compound & symmetry & case & method & remark & electron work function [eV] \\
\hline
Sc$_3$Co$_2$Pd & P4/mmm & (110) surface plane, 6.7 Å thick layer & BEEF-vdW & doubtful & 4.0 \\